Q: What does DFT (r2SCAN) give for MgZrTa2N4 (P-3m1) (face: (0 0 1), rich: N)?
A: The surface energy of the most stable (001) termination in the N-rich limit is 2.34 J m-2 and the work function of the most stable (001) termination in the N-rich limit is 3.28 eV.